Computed values

monoclinic HgNpO$_6$Sr$_2$ [C2/m, No. 12] was studied in r2SCAN, where its enthalpy of formation equals -2.6 eV/atom.